## m-HfO₂, complex of a Ba-for-Hf substitution and an O vacancy, charge -3, spin 1/2, on the O site with 3 Hf at a mean 2.08 Å, about C1 symmetry, nucleus: Hf with 7 O at 2.05 to 2.24 Å, 3.49 Å from the atom with the most spin
HSE06 hybrid DFT results
∫(ρ↑ − ρ↓) dV over the atom's Voronoi cell: 0.006 electrons
d-projected spin magnetization within the atom's PAW sphere: 0.006 electrons